Within HSE06 on r2SCAN geometries, an In atom (bonded to 5 O and 1 H; to 6 O without the defect; 2.20 Å from the defect) at an O vacancy holding one H (charge +1; as H on metal; the missing O was bonded to 2 In and 1 Zn; nearest metals In at 2.0 Å, Zn at 2.1 Å, In at 2.2 Å, In at 3.1 Å and Zn at 3.7 Å) in In-Zn-O in the amorphous phase (In:Zn at. ratio 1:1) (remark: such values missed their lab check, which had only other elements; a learned potential made the glass) is found to have a C_Q(¹¹⁵In) of 257 MHz.
An In atom (bonded to 5 O; 3.92 Å from the defect) at an O vacancy holding one H (charge -1; as H on metal; the missing O was bonded to 1 Ga and 2 Zn; nearest metals Ga at 1.8 Å, Zn at 2.1 Å, Zn at 2.6 Å, In at 2.9 Å and Ga at 3.1 Å) in underdense amorphous InGaZnO$_{4}$ of density 5.53 g/cm³ was studied in HSE06 on r2SCAN geometries (remark: such values missed their lab check, which had only other elements; a learned potential made the glass; the structure isn't a minimum in HSE06; it may ionize in a larger cell; metals trap two of the electrons, and in HSE06 such forms are almost never as stable as charge +1; includes a lasting rearrangement of the glass), where its C_Q(¹¹⁵In) equals 169 MHz.
An In atom (bonded to 5 O and 1 H; to 6 O without the defect; 2.04 Å from the defect) at an O vacancy holding two H (charge +2; as one H on metal and a hydroxyl; the missing O was bonded to 2 In, 1 Ga and 1 Zn; nearest metals In at 2.0 Å, In at 2.2 Å, Ga at 2.2 Å, Zn at 2.9 Å and Ga at 3.4 Å) in a-InGaZnO (In:Ga:Zn = 3:1:2) was studied in LAK on r2SCAN geometries (remark: such values missed their lab check, which had only other elements; a learned potential made the glass; the sign means little, as η is near 1), where its C_Q(¹¹⁵In) equals 179 MHz.
Within LAK on r2SCAN geometries, an In atom (bonded to 6 O; 3.72 Å from the defect) at an O vacancy holding one H (charge +1; as H on metal; the missing O was bonded to 3 In; nearest metals In at 2.1 Å, In at 2.1 Å, In at 2.1 Å, Ga at 3.5 Å and In at 3.8 Å) in a-InGaZnO (In:Ga:Zn = 3:1:1) (remark: such values missed their lab check, which had only other elements; a learned potential made the glass) is found to have a C_Q(¹¹⁵In) of 215 MHz.
Within HSE06 on r2SCAN geometries, an In atom (bonded to 5 O at 2.04 to 2.61 Å) in a-InGaZnO (In:Ga:Zn = 2:2:1) (non-defective cell, melt-quench realization 4) (remark: such values missed their lab check, which had only other elements; a learned potential made the glass) is found to have a C_Q(¹¹⁵In) of -265 MHz.
Within HSE06 on r2SCAN geometries, an In atom (with a share of the trapped electrons; neighbours O at 2.20, 2.20, 2.25 and 2.46 Å; nearest metal Zn at 2.85 Å; 3.07 Å from the defect) at interstitial H (charge -1; as a hydroxyl; nearest metals Zn at 2.3 Å, Zn at 2.4 Å, Zn at 2.4 Å, Zn at 2.5 Å and In at 2.8 Å) in In-Zn-O in the amorphous phase (In:Zn at. ratio 1:5) (remark: such values missed their lab check, which had only other elements; a learned potential made the glass; it may ionize in a larger cell; metals trap two of the electrons, and in HSE06 such forms are almost never as stable as charge +1; the sign means little, as η is near 1) is found to have a C_Q(¹¹⁵In) of 155 MHz and a η (EFG) of 0.98.
An In atom (bonded to 5 O; 3.90 Å from the defect) at an O vacancy (charge +2; the missing O was bonded to 2 In and 2 Zn; nearest metals In at 2.2 Å, Zn at 2.5 Å, Zn at 2.5 Å, In at 2.7 Å and In at 3.2 Å) in amorphous In-Zn oxide (In:Zn = 1:3) was studied in HSE06 on r2SCAN geometries (remark: such values missed their lab check, which had only other elements; a learned potential made the glass), where its C_Q(¹¹⁵In) equals -90 MHz.
Within LAK on r2SCAN geometries, an In atom (bonded to 5 O; 3.64 Å from the defect) at an O vacancy holding two H (charge +2; as one H on metal and a hydroxyl; the missing O was bonded to 3 In and 1 Ga; nearest metals Ga at 1.8 Å, In at 2.3 Å, In at 2.3 Å, In at 2.3 Å and In at 3.5 Å) in a-InGaZnO (In:Ga:Zn = 5:1:3) (remark: such values missed their lab check, which had only other elements; a learned potential made the glass) is found to have a C_Q(¹¹⁵In) of 143 MHz.
An In atom (bonded to 5 O; 3.86 Å from the defect) at interstitial H (charge +1; as a hydroxyl; nearest metals Zn at 2.3 Å, Zn at 2.4 Å, In at 2.7 Å, In at 2.8 Å and Ga at 2.9 Å) in a-InGaZnO (In:Ga:Zn = 4:2:3) was studied in HSE06 on r2SCAN geometries (remark: such values missed their lab check, which had only other elements; a learned potential made the glass; the structure isn't a minimum in HSE06; includes a lasting rearrangement of the glass), where its C_Q(¹¹⁵In) equals 122 MHz.
Within HSE06 on r2SCAN geometries, an In atom (bonded to 5 O; 3.79 Å from the defect) at interstitial H (charge +1; as a hydroxyl; nearest metals In at 2.5 Å, Ga at 2.7 Å, In at 2.7 Å, In at 2.9 Å and Ga at 2.9 Å) in a-InGaZnO (In:Ga:Zn = 2:1:2) (remark: such values missed their lab check, which had only other elements; a learned potential made the glass) is found to have a C_Q(¹¹⁵In) of -168 MHz.
Within HSE06 on r2SCAN geometries, an In atom (bonded to 5 O; 3.57 Å from the defect) at an O vacancy (charge 0; the missing O was bonded to 3 In and 1 Ga; nearest metals In at 1.8 Å, Ga at 1.9 Å, In at 2.6 Å, In at 3.4 Å and In at 3.6 Å) in a-InGaZnO (In:Ga:Zn = 2:1:1) (remark: such values missed their lab check, which had only other elements; a learned potential made the glass; the sign means little, as η is near 1) is found to have a C_Q(¹¹⁵In) of -188 MHz.
Within LAK on r2SCAN geometries, an In atom (bonded to 4 O; to 5 O without the defect; 2.38 Å from the defect) at an O vacancy (charge 0; the missing O was bonded to 2 In, 1 Ga and 1 Zn; nearest metals Ga at 1.3 Å, In at 2.0 Å, In at 2.4 Å, Zn at 2.5 Å and In at 3.5 Å) in amorphous In-Ga-Zn oxide (In:Ga:Zn = 4:1:1) (remark: such values missed their lab check, which had only other elements; a learned potential made the glass) is found to have a C_Q(¹¹⁵In) of 297 MHz.
An In atom (bonded to 5 O; to 6 O without the defect; 2.78 Å from the defect) at an O vacancy (charge +2; the missing O was bonded to 4 In; nearest metals In at 1.8 Å, In at 2.2 Å, In at 2.2 Å, In at 2.8 Å and In at 3.6 Å) in a-InGaZnO (In:Ga:Zn = 5:1:6) was studied in r2SCAN (remark: such values missed their lab check, which had only other elements; a learned potential made the glass; includes a lasting rearrangement of the glass), where its C_Q(¹¹⁵In) equals 245 MHz and its η (EFG) equals 0.70.
An In atom (bonded to 5 O and 1 H; to 5 O without the defect; 2.20 Å from the defect) at an O vacancy holding one H (charge -1; as H on metal; the missing O was bonded to 1 In, 2 Ga and 1 Zn; nearest metals Ga at 1.3 Å, In at 1.7 Å, Zn at 2.7 Å, Ga at 3.1 Å and Zn at 3.3 Å) in amorphous In-Ga-Zn oxide (In:Ga:Zn = 2:1:3) was studied in LAK on r2SCAN geometries (remark: such values missed their lab check, which had only other elements; a learned potential made the glass; metals trap two of the electrons, and in HSE06 such forms are almost never as stable as charge +1), where its C_Q(¹¹⁵In) equals 165 MHz.
Within LAK on r2SCAN geometries, an In atom (bonded to 5 O; 2.65 Å from the defect) at interstitial H (charge +1; as a hydroxyl; nearest metals Ga at 2.4 Å, In at 2.6 Å, In at 2.6 Å, Zn at 2.7 Å and Zn at 2.9 Å) in amorphous In-Ga-Zn oxide (In:Ga:Zn = 1:3:6) (remark: such values missed their lab check, which had only other elements; a learned potential made the glass) is found to have a C_Q(¹¹⁵In) of 249 MHz.
Within r2SCAN, an In atom (bonded to 5 O; 3.96 Å from the defect) at an O vacancy (charge +2; the missing O was bonded to 4 In; nearest metals In at 2.1 Å, In at 2.4 Å, In at 2.6 Å, In at 2.6 Å and Zn at 3.4 Å) in amorphous In-Ga-Zn oxide (In:Ga:Zn = 10:1:1) (remark: such values missed their lab check, which had only other elements; a learned potential made the glass) is found to have a C_Q(¹¹⁵In) of 388 MHz and a η (EFG) of 0.28.